First-principles data

When the β-NaFeO2-type MgSnN₂(110) surface is calculated with r²SCAN, the surface energy is 1.77 J/m2.

We ran r2SCAN+rVV10 on LiRhSn₄ (space group I4/mcm, tetragonal) and found that its formation energy is -0.36 eV/atom.

We ran r²SCAN on the Ti₃Pd₇(401) surface (space group C2/m, monoclinic) and found that its work function is 4.21 eV.

When the As(S) defect in cinnabar (HgS) is calculated with the study of a defect (r2SCAN+rVV10, along one configuration coordinate), the width of the defect's emission band at half its height, at 300 K is 0.32 eV and the defect's Huang-Rhys factor is 20.7.

We ran r²SCAN on NaMn4N4 (space group I4/m) and found that its formation energy is -0.52 eV/atom.

When the NiAl₂(116) surface (space group I4/mmm, tetragonal) (spin-paired calculation) is calculated with r²SCAN, the surface energy is 1.79 J/m2.

When the Hᵢ defect in Sc₅SiS₄ (space group I4/m, tetragonal) is calculated with r²SCAN, the binding energy of one added H atom is -0.64 eV, the volume that one added H atom takes up is 2.7 Å³ and the change of the cell's net moment with one H atom added is 0.00 μB.

When Ba2CaP2 (space group P21/c) is calculated with r²SCAN, the electronic permittivity by r2SCAN is 6.83.

When monoclinic HfMo₂O₈ (space group C2/c, monoclinic) is calculated with r2SCAN+rVV10, the formation energy is -2.58 eV/atom.

We ran r²SCAN on Zr₅Si₂Bi₂ (space group Cmce, orthorhombic) and found that its shear modulus is 35 GPa and its Young's modulus is 94 GPa.

We ran r²SCAN on Ti2Co3Sn2 (space group R3m) (remark: another defect is cheaper) and found that its energy of the cheapest swap of two unlike atoms is 1.71 eV.

We ran r²SCAN on ScAl₂B₆ (space group P6/mmm, hexagonal) and found that its density is 3.39 g/cm³, its energy above competing phases is 35 meV/atom, its cohesive energy is 5.72 eV/atom and its states at Fermi level is 0.16 per eV per atom.